| compound | symmetry | functional | result |
|---|---|---|---|
| Hf₂Co₂Al | Immm | DFT-r2SCAN | stiffness coefficient c11 241 GPa; stiffness coefficient c12 108 GPa; stiffness coefficient c13 138 GPa; stiffness coefficient c22 299 GPa; stiffness coefficient c23 71.5 GPa; stiffness coefficient c33 250 GPa |
| W₃MoTe₆Se₂ | P3m1 | r2SCAN+rVV10 | stiffness coefficient c11 152 GPa; stiffness coefficient c12 30.7 GPa; stiffness coefficient c13 11.5 GPa; stiffness coefficient c33 45.9 GPa; stiffness coefficient c44 17.9 GPa; stiffness coefficient c14 0.0 GPa |
| Ca₃AlAs₃ | Pnma | DFT-r2SCAN | stiffness coefficient c44 36.9 GPa; stiffness coefficient c55 34.1 GPa; stiffness coefficient c66 32.8 GPa |
| Y8CuGa2 | C2/m | DFT-r2SCAN | stiffness coefficient c46 4.0 GPa |
| KMoSbO₅ | P2₁/c | DFT-r2SCAN | stiffness coefficient c46 7.2 GPa |
| TaPdPtCu | I-4m2 | DFT-r2SCAN | stiffness coefficient c11 288 GPa; stiffness coefficient c12 224 GPa; stiffness coefficient c13 192 GPa; stiffness coefficient c33 367 GPa; stiffness coefficient c44 102 GPa; stiffness coefficient c66 154 GPa |
| Ag₂HgGeS₄ | Pc | DFT-r2SCAN | stiffness coefficient c11 93.6 GPa; stiffness coefficient c12 46.1 GPa; stiffness coefficient c13 41.8 GPa; stiffness coefficient c22 77.5 GPa; stiffness coefficient c23 47.0 GPa; stiffness coefficient c33 73.0 GPa |
| Ti₃Rh₄Au | R-3m | DFT-r2SCAN | stiffness coefficient c11 303 GPa; stiffness coefficient c12 188 GPa; stiffness coefficient c13 153 GPa; stiffness coefficient c33 290 GPa; stiffness coefficient c44 29.0 GPa; stiffness coefficient c14 -37.6 GPa |
| BaPdGeSi₂ | I4mm | DFT-r2SCAN | stiffness coefficient c11 132 GPa; stiffness coefficient c12 57.9 GPa; stiffness coefficient c13 48.5 GPa; stiffness coefficient c33 114 GPa; stiffness coefficient c44 52.0 GPa; stiffness coefficient c66 43.0 GPa |
| defect chalcopyrite cadmium gallium selenide | I-4 | r2SCAN+rVV10 | stiffness coefficient c11 59.2 GPa; stiffness coefficient c12 26.6 GPa; stiffness coefficient c13 35.3 GPa; stiffness coefficient c33 57.6 GPa; stiffness coefficient c44 32.6 GPa; stiffness coefficient c66 27.1 GPa |
| HfNbN | P4/nmm | DFT-r2SCAN | stiffness coefficient c11 354 GPa; stiffness coefficient c12 127 GPa; stiffness coefficient c13 155 GPa; stiffness coefficient c33 410 GPa; stiffness coefficient c44 116 GPa; stiffness coefficient c66 137 GPa |
| La₄N₂TeSe₂ | C2/m | r2SCAN+rVV10 | stiffness coefficient c11 96.0 GPa; stiffness coefficient c12 40.3 GPa; stiffness coefficient c13 34.0 GPa; stiffness coefficient c22 112 GPa; stiffness coefficient c23 17.2 GPa; stiffness coefficient c33 45.8 GPa |
| Sr₂Pd₂Sb | C2/c | r2SCAN+rVV10 | stiffness coefficient c44 29.1 GPa; stiffness coefficient c55 30.2 GPa; stiffness coefficient c66 28.5 GPa; stiffness coefficient c15 -7.1 GPa; stiffness coefficient c25 2.8 GPa; stiffness coefficient c35 -5.6 GPa |
| HoAl3C3 | P63/mmc | DFT-r2SCAN | stiffness coefficient c11 373 GPa; stiffness coefficient c12 85.4 GPa; stiffness coefficient c13 69.9 GPa; stiffness coefficient c33 340 GPa; stiffness coefficient c44 159 GPa |
| K₆MnTe₄ | P6₃mc | r2SCAN+rVV10 | stiffness coefficient c11 33.4 GPa; stiffness coefficient c12 14.3 GPa; stiffness coefficient c13 13.1 GPa; stiffness coefficient c33 17.4 GPa; stiffness coefficient c44 9.0 GPa |
| CeGaO3 | Pnma | r2SCAN+U | stiffness coefficient c44 89.3 GPa; stiffness coefficient c55 74.0 GPa; stiffness coefficient c66 104 GPa |
| Ti₂Rh₂SbAs | Pm | DFT-r2SCAN | stiffness coefficient c46 10.1 GPa |
| CoPt₅P | P4/mmm | DFT-r2SCAN | stiffness coefficient c11 329 GPa; stiffness coefficient c12 223 GPa; stiffness coefficient c13 167 GPa; stiffness coefficient c33 353 GPa; stiffness coefficient c44 71.4 GPa; stiffness coefficient c66 144 GPa |
| Sr₂SnGe | P2₁/m | DFT-r2SCAN | stiffness coefficient c11 68.9 GPa; stiffness coefficient c12 21.3 GPa; stiffness coefficient c13 23.1 GPa; stiffness coefficient c22 73.9 GPa; stiffness coefficient c23 23.0 GPa; stiffness coefficient c33 72.8 GPa |
| Mn₅CuAl₆ | Cmmm | DFT-r2SCAN | stiffness coefficient c44 114 GPa; stiffness coefficient c55 117 GPa; stiffness coefficient c66 87.7 GPa |
| BaSn₅ | P6/mmm | DFT-r2SCAN | stiffness coefficient c11 65.6 GPa; stiffness coefficient c12 51.6 GPa; stiffness coefficient c13 16.0 GPa; stiffness coefficient c33 61.4 GPa; stiffness coefficient c44 19.7 GPa |
| Mn₃Cr₃O₈ | C2/m | r2SCAN+U | stiffness coefficient c44 44.1 GPa; stiffness coefficient c55 57.9 GPa; stiffness coefficient c66 66.8 GPa; stiffness coefficient c15 -17.0 GPa; stiffness coefficient c25 20.3 GPa; stiffness coefficient c35 -4.4 GPa |
| Ag₇FeF₁₂ | R-3 | r2SCAN+U | stiffness coefficient c15 1.1 GPa |
| SrBi(BF₄)F₆ | P2₁/c | DFT-r2SCAN | stiffness coefficient c46 -0.5 GPa |
| In₃AsTeSe₂ | Cm | r2SCAN+rVV10 | stiffness coefficient c11 67.1 GPa; stiffness coefficient c12 13.5 GPa; stiffness coefficient c13 18.9 GPa; stiffness coefficient c22 69.3 GPa; stiffness coefficient c23 19.3 GPa; stiffness coefficient c33 48.6 GPa |
| LiGdCl₄ | I4₁/a | DFT-r2SCAN | stiffness coefficient c16 5.1 GPa |
| Ca₃Au₄Zn₄ | Immm | DFT-r2SCAN | stiffness coefficient c11 103 GPa; stiffness coefficient c12 73.9 GPa; stiffness coefficient c13 52.0 GPa; stiffness coefficient c22 96.3 GPa; stiffness coefficient c23 50.5 GPa; stiffness coefficient c33 117 GPa |
| PrBS₃ | Pna2₁ | DFT-r2SCAN | stiffness coefficient c11 67.2 GPa; stiffness coefficient c12 52.9 GPa; stiffness coefficient c13 47.8 GPa; stiffness coefficient c22 90.3 GPa; stiffness coefficient c23 40.2 GPa; stiffness coefficient c33 97.2 GPa |
| CaIr2GeSi | I4mm | DFT-r2SCAN | stiffness coefficient c11 282 GPa; stiffness coefficient c12 106 GPa; stiffness coefficient c13 74.8 GPa; stiffness coefficient c33 210 GPa; stiffness coefficient c44 75.9 GPa; stiffness coefficient c66 124 GPa |
| CoSi (cobalt monosilicide) | Pnma | DFT-r2SCAN | stiffness coefficient c44 145 GPa; stiffness coefficient c55 178 GPa; stiffness coefficient c66 166 GPa |
| SrAgScTe₃ | P2₁/m | r2SCAN+rVV10 | stiffness coefficient c44 24.5 GPa; stiffness coefficient c55 17.0 GPa; stiffness coefficient c66 36.0 GPa; stiffness coefficient c15 -6.7 GPa; stiffness coefficient c25 -1.1 GPa; stiffness coefficient c35 4.9 GPa |
| C₁₂H₁₆Cl₄N₂O₆Pd | P-1 | r2SCAN+rVV10 | stiffness coefficient c45 -1.5 GPa; stiffness coefficient c46 2.3 GPa; stiffness coefficient c56 -8.1 GPa |